orthorhombic Ba5Sb4 (201) (space group Cmce, no. 64), half a plane of Ba termination above Ba and 2 Sb
functional: r²SCAN+rVV10
E_vac − EF: 3.24 eV